| compound | case | functional | remark | result |
|---|---|---|---|---|
| orthorhombic TiSi(110) contact to cubic Si(100) | - | r2SCAN+rVV10 with HSE06 band edges | this method failed a lab check: a barrier's change between two metals on one substrate | φBn 0.58 eV; φBp 0.54 eV |
| In_(Ge,Si) at the NiSi₀.₅Ge₀.₅(010)/Si₀.₅Ge₀.₅(001) interface | 1.62×10¹⁴ cm⁻² | DFT-r2SCAN | the Fermi level reaches a band edge; an idealized interface; this method failed its lab check | Schottky barrier height for electrons, φBn 0.57 eV; SBH for holes 0.03 eV |
| 6H-SiC(000-1)/TiIr₃ interface | - | r2SCAN with HSE06 band edges | this method failed its lab check | φBn 1.43 eV; φBp 1.48 eV |
| Pm-3m TiRu(110) on C2/m Al2O3(100) | - | r2SCAN+rVV10 with HSE06 band edges | this method failed a lab check: a barrier's change between two metals on one substrate | φBn 1.95 eV; φBp 4.68 eV |